Rb2PdF6 (space group Fm-3m), (111) surface, 19.8 Å film | HSE06 | computed Eg^dir 4.743 eV